Calculated properties

vacuum-separated Hf0.5Zr0.5O2 (111) slab containing 5 cation layers and constructed from the monoclinic structure (space group P21/c), Hf and Zr in alternate planes, with 3 NH3 taken up on each face per 49 Å² cell; r2SCAN+rVV10 (remark: not checked against measurements); mean surface M–(μ_4-O) bond distance 2.20 Å; average Bader charge of 4-fold coordinated surface O -1.35 e
unsupported (001) nanosheet comprising 6 cationic layers of t-HfO2 (P42/nmc), indexed on a 3.6 × 3.6 × 5.2 Å cell, with 1 NH3 taken up on each face per 25 Å² cell; r2SCAN+rVV10 (remark: not checked against measurements; the film left that phase as it relaxed, and what it became depends on the search); mean surface M–(μ_4-O) bond distance 2.21 Å; average Bader charge of 4-fold coordinated surface O -1.35 e